Simulation summary

alpha-gallia (space group R-3c, No. 167), vanadium substitutional on Ga, 1 in every 16 substituted by rev-vdW-DF2+U → total magnetization of the cell 2.001 Bohr magnetons, highest spin moment of any atom 1.885 Bohr magnetons
CaC4O4 (space group I41/amd), neutral C vacancy (2-fold site), 36-atom cell by r2SCAN → total magnetization of the cell 2 Bohr magnetons, highest spin moment of any atom 0.689 Bohr magnetons
chalcostibite copper antimony disulphide (space group Pnma, No. 62), Ti substitutional on Cu, with 12.5% titanium by PBEsol (remark: doubtful) → total magnetization of the cell 0.408 Bohr magnetons, highest spin moment of any atom 0.218 Bohr magnetons
KScTl2I6 (space group R3, No. 146), neutral Tl vacancy (site 1 of 2), supercell size: 30 atoms by r2SCAN → total magnetization of the cell 1 Bohr magnetons, highest spin moment of any atom 0.178 Bohr magnetons
monoclinic Cu2SiS3 (space group Cc, No. 9), Cr substitutional on Cu (site 1 of 2), with 8.33% chromium by LDA → total magnetization of the cell 5 Bohr magnetons, highest spin moment of any atom 4.409 Bohr magnetons
Sr3Bi2 (tristrontium dibismuthide) (space group R-3, No. 148), Te substitutional on Bi, with 16.7% tellurium by PBEsol (remark: doubtful: two programs disagree under PBEsol) → total magnetization of the cell 0.971 Bohr magnetons
FrKCl2 (space group R-3m, No. 166), neutral Li interstitial, supercell size: 28 atoms by r2SCAN (remark: doubtful: the moment doesn't fit the electron count, so bands are partly filled on this k-mesh) → total magnetization of the cell 0.750 Bohr magnetons, highest spin moment of any atom 0.074 Bohr magnetons
M'-type gadolinium orthotantalate, Te substitutional on Ta, 1 in every 4 substituted by r2SCAN → total magnetization of the cell 27 Bohr magnetons, highest spin moment of any atom 6.749 Bohr magnetons
MgZn2S2Se (space group Cm, No. 8), Ag substitutional on Mg, 1 in every 6 substituted by r²SCAN+D4 (remark: doubtful: the moment doesn't fit the electron count, so bands are partly filled on this k-mesh) → total magnetization of the cell 0.861 Bohr magnetons, highest spin moment of any atom 0.167 Bohr magnetons
hexagonal Gd2O3 (space group P-3m1), Ce substituting for Gd, 1 in 12 by r2SCAN → total magnetization of the cell 78 Bohr magnetons, highest spin moment of any atom 6.753 Bohr magnetons
ilmenite nickel titanium oxide (space group R-3, No. 148), Au substitutional on Ti, 1 in every 8 substituted by r2SCAN → total magnetization of the cell 15 Bohr magnetons, highest spin moment of any atom 1.648 Bohr magnetons
Ba2IrO4 (space group P4/mmm), S substituting for O, 1 in 16 by r²SCAN+rVV10 (remark: not the ground state) → total magnetization of the cell 12 Bohr magnetons, highest spin moment of any atom 1.337 Bohr magnetons
TaVO5 (space group P4/n, No. 85), W substitutional on Ta, 1 in every 4 substituted by HLE17 → total magnetization of the cell 0.998 Bohr magnetons, highest spin moment of any atom 0.275 Bohr magnetons
powellite (calcium molybdenum oxide), Zn substitutional on Mo, 1 in every 4 substituted by r2SCAN → total magnetization of the cell 4 Bohr magnetons
CdZn2O3 (space group Cc, No. 9), N substitutional on O (site 1 of 3), 1 in every 18 substituted by PBEsol → total magnetization of the cell 1 Bohr magnetons, highest spin moment of any atom 0.332 Bohr magnetons
Al2Te2ClI (space group Cm, No. 8), neutral Cl vacancy, supercell size: 36 atoms by r²SCAN+D3(BJ) → total magnetization of the cell 1 Bohr magnetons, highest spin moment of any atom 0.349 Bohr magnetons
Rb2KTlBr4 (space group P2/m, No. 10), Te substitutional on Br (next to 2 K, 3 Rb and 1 Tl), 1 in every 16 substituted by LDA → total magnetization of the cell 1.001 Bohr magnetons, highest spin moment of any atom 0.299 Bohr magnetons
Ba2YbTaO6 (space group I4/mmm), neutral Ba vacancy, 30-atom cell by SOGGA (remark: 4f levels left out; 4f moments left out) → total magnetization of the cell 1.99 Bohr magnetons, highest spin moment of any atom 0.138 Bohr magnetons
Ba2CuTeO6 (space group I4/mmm, No. 139), Nb substitutional on Te, 1 in every 4 substituted by r²SCAN+D3(BJ) → total magnetization of the cell 5 Bohr magnetons, highest spin moment of any atom 0.810 Bohr magnetons
ilmenite-type zinc metasilicate (space group R-3, No. 148), W substitutional on Si, 1 in every 8 substituted by PBEsol+SOC → total magnetization of the cell 1.94 Bohr magnetons, highest spin moment of any atom 1.391 Bohr magnetons, magnitude of the largest atomic orbital magnetic moment 0.641 Bohr magnetons
Sc3In2Ga2N7 (space group R3m, No. 160), Si substitutional on N (site 3 of 7), with 14.3% silicon by r2SCAN (remark: doubtful) → total magnetization of the cell 0.224 Bohr magnetons, highest spin moment of any atom 0.047 Bohr magnetons
LiNbO3-type magnesium metatitanate (space group R3c, No. 161), Ir substitutional on Mg, 1 in every 8 substituted by MS0 → total magnetization of the cell 0.999 Bohr magnetons, highest spin moment of any atom 0.141 Bohr magnetons
HfGe2Si3N8 (space group R-3m, No. 166), neutral N self-interstitial, supercell size: 28 atoms by EV93 → total magnetization of the cell 1 Bohr magnetons, highest spin moment of any atom 0.360 Bohr magnetons
SrFeO6I (space group P312, No. 149), neutral O vacancy, supercell size: 27 atoms by mTASK (remark: not the ground state) → total magnetization of the cell 15 Bohr magnetons, highest spin moment of any atom 4.281 Bohr magnetons